Computed values

When InPd2Na2 [P-3m1] is calculated with r2SCAN+rVV10, the ρ is 5.76 g/cc, the decomposition energy (negative if stable) is 64 meV per atom, the cohesive energy is 3.04 eV atom⁻¹ and the density of states at the Fermi energy is 0.33 per eV per atom.
We ran DFT-r2SCAN on VMo7PdAu3 [C2/m] and found that its ρ is 12.44 g/cc, its decomposition energy (negative if stable) is 99 meV per atom, its cohesive energy is 4.84 eV atom⁻¹ and its density of states at the Fermi energy is 0.55 per eV per atom.
When Ga3ZnIrRu3 [R-3m] is calculated with DFT-r2SCAN, the ρ is 11.82 g/cc, the decomposition energy (negative if stable) is 49 meV per atom, the cohesive energy is 4.79 eV atom⁻¹ and the density of states at the Fermi energy is 0.59 per eV per atom.
We ran r2SCAN+rVV10 on Ti2Ru4SnGe [I41/amd] and found that its ρ is 9.96 g/cc, its decomposition energy (negative if stable) is 12 meV per atom and its cohesive energy is 6.23 eV atom⁻¹.